formula, symmetry, case, method, result
Al4GeSb2Se, "I-42m, tetragonal", lattice fixed to that of Ga4GeSb2Se, PBE0, calculated band gap 1.97 eV
C5H5Br2N, Pca21, at 6 GPa, HSE06+D3(BJ), calculated smallest direct gap 3.015 eV
Zn4S2SeTe, "Pm, monoclinic", -, DFT-PBEsol, volume 22.1 Å³/atom
Cs4SrCaMg2Bi4, "Fmm2, orthorhombic", -, DFT-HSE06, calculated band gap 1.08 eV